Simulation summary

| Compound | Symmetry | Functional | Atomic volume [Å³ per atom] |
|---|---|---|---|
| BaPbHgO2Br2 | Cm | r²SCAN+rVV10 | 24.5 |
| MgSnN2 | I-42d | HSE06 | 13.8 |